Calculated properties

[r2SCAN+SOC] Ba(PF₆)₂ (barium hexafluorophosphate) (space group P-4m2, #115), free carriers (electrons): thermopower S with 1e+18 carriers/cm³ at 600 K = -528 μV K⁻¹, thermopower S with 1e+19 carriers/cm³ at 600 K = -332 μV K⁻¹, thermopower S with 1e+20 carriers/cm³ at 600 K = -150 μV K⁻¹
[r2SCAN+SOC] Ba2PrSbO6 (space group Fm-3m), holes: thermopower S with 1e+18 carriers/cm³ at 600 K = 831 μV K⁻¹, thermopower S with 1e+19 carriers/cm³ at 600 K = 633 μV K⁻¹, thermopower S with 1e+20 carriers/cm³ at 600 K = 435 μV K⁻¹, thermopower S with 1e+21 carriers/cm³ at 600 K = 238 μV K⁻¹
[HSE06+SOC] K2PtC2 (space group P-3m1), electrons: thermopower S with 1e+18 carriers/cm³ at 600 K = -565 μV K⁻¹, thermopower S with 1e+19 carriers/cm³ at 600 K = -368 μV K⁻¹, thermopower S with 1e+20 carriers/cm³ at 600 K = -183 μV K⁻¹, thermopower S with 1e+21 carriers/cm³ at 600 K = -56 μV K⁻¹
[HSE06+SOC] LiSi₂N₃ (space group Cmc2₁, #36), free carriers (electrons): thermopower S with 1e+18 carriers/cm³ at 600 K = -671 μV K⁻¹, thermopower S with 1e+19 carriers/cm³ at 600 K = -475 μV K⁻¹, thermopower S with 1e+20 carriers/cm³ at 600 K = -296 μV K⁻¹, thermopower S with 1e+21 carriers/cm³ at 600 K = -158 μV K⁻¹
[r2SCAN+SOC] K₃SiTe₃ (space group C2/m, #12), free carriers (electrons): thermopower S with 1e+18 carriers/cm³ at 600 K = -590 μV K⁻¹, thermopower S with 1e+19 carriers/cm³ at 600 K = -392 μV K⁻¹, thermopower S with 1e+20 carriers/cm³ at 600 K = -205 μV K⁻¹, thermopower S with 1e+21 carriers/cm³ at 600 K = -58 μV K⁻¹
[HSE06+SOC] LiSrBi (space group Pnma, #62), valence-band holes: thermopower S with 1e+18 carriers/cm³ at 600 K = 393 μV K⁻¹, thermopower S with 1e+19 carriers/cm³ at 600 K = 236 μV K⁻¹, thermopower S with 1e+20 carriers/cm³ at 600 K = 98 μV K⁻¹
[r2SCAN+SOC] Ba6TeSe3S2 (space group C2/m), electrons: thermopower S with 1e+18 carriers/cm³ at 600 K = -588 μV K⁻¹, thermopower S with 1e+19 carriers/cm³ at 600 K = -391 μV K⁻¹, thermopower S with 1e+20 carriers/cm³ at 600 K = -201 μV K⁻¹, thermopower S with 1e+21 carriers/cm³ at 600 K = -60 μV K⁻¹
[HSE06+SOC] BaGa₂H₂ (space group P-3m1, #164), valence-band holes: thermopower S with 1e+18 carriers/cm³ at 600 K = -26 μV K⁻¹, thermopower S with 1e+19 carriers/cm³ at 600 K = -23 μV K⁻¹, thermopower S with 1e+20 carriers/cm³ at 600 K = 16 μV K⁻¹, thermopower S with 1e+21 carriers/cm³ at 600 K = 33 μV K⁻¹
[r2SCAN+SOC] AgAlGeSe₄ (space group I-4, #82), free carriers (electrons): thermopower S with 1e+18 carriers/cm³ at 600 K = -561 μV K⁻¹, thermopower S with 1e+19 carriers/cm³ at 600 K = -365 μV K⁻¹, thermopower S with 1e+20 carriers/cm³ at 600 K = -189 μV K⁻¹, thermopower S with 1e+21 carriers/cm³ at 600 K = -87 μV K⁻¹
[r2SCAN+SOC] Pd₃Si (space group Pnma, #62), free carriers (electrons) (remark: The undoped crystal's own electrons and holes change the coefficient by 10 μV/K or more up to 10²¹ per cm³ at 300 K, up to 10²¹ at 600 K and up to 10²¹ at 900 K, and the second set's often at heavier doping and lower temperature too. Those values, of which some even have their sign reversed, hang on the overlap, and on giving electrons and holes the same relaxation time): thermopower S with 1e+18 carriers/cm³ at 600 K = -1 μV K⁻¹, thermopower S with 1e+19 carriers/cm³ at 600 K = -1 μV K⁻¹, thermopower S with 1e+20 carriers/cm³ at 600 K = -2 μV K⁻¹, thermopower S with 1e+21 carriers/cm³ at 600 K = -6 μV K⁻¹
[r2SCAN+SOC] SrAgAs (space group P6₃/mmc, #194), valence-band holes (remark: The undoped crystal's own electrons and holes change the coefficient by 10 μV/K or more up to 10¹⁸ per cm³ at 300 K, up to 10¹⁹ at 600 K and up to 10¹⁹ at 900 K, and the second set's often at heavier doping and lower temperature too. Those values, of which some even have their sign reversed, hang on the gap, and on giving electrons and holes the same relaxation time. r2SCAN usually makes a gap too narrow. HSE06 gives these bands a gap of 0.32 eV): thermopower S with 1e+18 carriers/cm³ at 600 K = -14 μV K⁻¹, thermopower S with 1e+19 carriers/cm³ at 600 K = 211 μV K⁻¹, thermopower S with 1e+20 carriers/cm³ at 600 K = 106 μV K⁻¹
[r2SCAN+SOC] SrAg₂V₄O₁₂ (space group P4/nbm, #125), valence-band holes (remark: The holes are so heavy that they may hop rather than move in bands, which the calculation assumes): thermopower S with 1e+18 carriers/cm³ at 600 K = 783 μV K⁻¹, thermopower S with 1e+19 carriers/cm³ at 600 K = 585 μV K⁻¹, thermopower S with 1e+20 carriers/cm³ at 600 K = 387 μV K⁻¹, thermopower S with 1e+21 carriers/cm³ at 600 K = 187 μV K⁻¹
[HSE06+SOC] Mg₂CoH₅ (magnesium cobalt hydride) (space group P4/nmm, #129), free carriers (electrons): thermopower S with 1e+18 carriers/cm³ at 600 K = -608 μV K⁻¹, thermopower S with 1e+19 carriers/cm³ at 600 K = -410 μV K⁻¹, thermopower S with 1e+20 carriers/cm³ at 600 K = -219 μV K⁻¹, thermopower S with 1e+21 carriers/cm³ at 600 K = -74 μV K⁻¹
[HSE06+SOC] ordered GeSe₀.₈₇₅S₀.₁₂₅ (space group P-1, #2), valence-band holes: thermopower S with 1e+18 carriers/cm³ at 600 K = 631 μV K⁻¹, thermopower S with 1e+19 carriers/cm³ at 600 K = 434 μV K⁻¹, thermopower S with 1e+20 carriers/cm³ at 600 K = 242 μV K⁻¹, thermopower S with 1e+21 carriers/cm³ at 600 K = 84 μV K⁻¹
[r2SCAN+SOC] Ho₃AlC (space group Pm-3m, #221), free carriers (electrons) (remark: The undoped crystal's own electrons and holes change the coefficient by 10 μV/K or more up to 10²⁰ per cm³ at 300 K, up to 10²⁰ at 600 K and up to 10²¹ at 900 K, and the second set's often at heavier doping and lower temperature too. Those values hang on the overlap, and on giving electrons and holes the same relaxation time. r2SCAN can close a real gap. In the DFT code and without spin-orbit coupling, HSE06 gives these bands no gap): thermopower S with 1e+18 carriers/cm³ at 600 K = -27 μV K⁻¹, thermopower S with 1e+19 carriers/cm³ at 600 K = -29 μV K⁻¹, thermopower S with 1e+20 carriers/cm³ at 600 K = -46 μV K⁻¹, thermopower S with 1e+21 carriers/cm³ at 600 K = -66 μV K⁻¹
[HSE06+SOC] YAgSn2Se4 (space group P2/m), holes: thermopower S with 1e+18 carriers/cm³ at 600 K = 627 μV K⁻¹, thermopower S with 1e+19 carriers/cm³ at 600 K = 429 μV K⁻¹, thermopower S with 1e+20 carriers/cm³ at 600 K = 238 μV K⁻¹, thermopower S with 1e+21 carriers/cm³ at 600 K = 78 μV K⁻¹